DFT results

| crystal | space group | case | functional | remark | result |
|---|---|---|---|---|---|
| Y4Co2In3Ga | Cm, monoclinic | - | PET-OMat-S (machine-learned potential) | - | volume per atom 22.9 A^3/atom |
| Y2Pt2Bi(100) surface | P4/mbm, tetragonal | t_film = 11.8 Å | AM05 | doubtful: it includes the strain energy of another functional's geometry | surface energy per unit area 1.38 J/m2 |
| PbSnS2 | P1, triclinic | point defect Bi_Sn (site 3 of 3), on 1 of 6 sublattice sites | WC | - | calculated HOMO-LUMO gap 0.000 eV |
| Sb2SeTe2 | P-1, triclinic | point defect Sb_Te⁰ (site 1 of 3), 30-atom host supercell | r2SCAN+D3(BJ) | - | mean radial displacement of the defect's first coordination shell (positive outward) -0.095 Å; maximum atomic displacement in the host lattice 0.182 Å |
| CaYIr(110) surface | F-43m, cubic | t_film = 7.1 Å | HSE06 | doubtful: the gap is so narrow that the bands may be crossed or inverted | calculated E_g^dir 0.159 eV |
| hexagonal Be3N2(10-10) surface | - | t_film = 9.8 Å | PET-OMat-S (machine-learned potential) | - | surface energy per unit area 1.66 J/m2 |
| La2SbTe3(100) surface | P4/nmm, tetragonal | t_film = 8.8 Å | HSE06 | - | calculated E_g^dir 0.630 eV |
| Fe3CoPtNi | P4mm | (110) surface, 5.6 Å film | PBEsol | - | E_vac − E_F 4.96 eV |
| Pt3Bi4Te2 | P31m | (10-10) surface, 18.3 Å film | HSE06 | - | E_vac − E_F 4.70 eV |
| CsAgTeS3(001) surface | P21/c, monoclinic | t_film = 12.2 Å | r2SCAN | - | conduction band minimum below the vacuum level 4.30 eV |
| Sr2Au7Zn | P-4m2, tetragonal | - | PBEsol | - | N(E) within ~0.4 eV of E_F 0.388 states/eV per atom |
| Sr2GeAsSb(100) surface | P-1, triclinic | t_film = 13.5 Å | rVV10 | - | IP 3.73 eV |